DFT results

Task: estimate the r2SCAN0 result for SrZr7SbO16 [P1].
Answer: maximum local magnetic moment 0.11 Bohr magnetons and saturation magnetization 0.04 T

Q: What does r2SCAN give for BaNiF4 (barium nickel tetrafluoride) [Cmc2_1]?
A: The maximum local magnetic moment is 1.68 Bohr magnetons, the saturation magnetization is 0.00 T and the energetic preference for ferromagnetism over the lowest-lying alternative ordering is -49 meV per magnetic atom.
Experiment gives it an ordered moment of 2 μB (for Ni, approximate; moments along b axis).

Task: estimate the r2SCAN result for La17Sn6WO36 [P1] (remark: the magnetic order is undecided).
Answer: maximum local magnetic moment 0.32 Bohr magnetons, saturation magnetization 0.01 T and energetic preference for ferromagnetism over the lowest-lying alternative ordering 0.0 meV per magnetic atom

Q: What does r2SCAN+rVV10 give for CaGdMg2 [Fm-3m]?
A: The maximum local magnetic moment is 7.56 Bohr magnetons, the saturation magnetization is 0.00 T, the magnitude of the spin polarisation of the Fermi-level density of states is 0.00 % and the energetic preference for ferromagnetism over the lowest-lying alternative ordering is -116 meV per magnetic atom.